{"compound": "amorphous InGaZnO4", "system": "Zn atom (bonded to 4 O; 3.28 Å from the defect) at an O vacancy holding one H (charge -1; as H on metal; the missing O was bonded to 2 Ga and 2 Zn; nearest metals Zn at 2.0 Å, Ga at 2.0 Å, Zn at 2.0 Å, Ga at 2.4 Å and Zn at 3.3 Å)", "method": "DFT-r2SCAN", "remark": "such values missed their lab check; a learned potential made the glass; metals trap two of the electrons, and in HSE06 such forms are almost never as stable as charge +1; the sign means little, as η is near 1", "nuclear quadrupole coupling constant C_Q of ⁶⁷Zn [MHz]": 23.7, "asymmetry parameter η of the electric field gradient tensor": 0.93}